| Crystal | Symmetry | Method | Remark | E_form [eV atom⁻¹] |
|---|---|---|---|---|
| La₂Ir₂RhHg | C2/m | r2SCAN+SOC | doubtful: it includes the strain energy of another functional's geometry | -0.59 |
| Cu₅In | P-62m | LDA | doubtful: it includes the strain energy of another functional's geometry | 0.05 |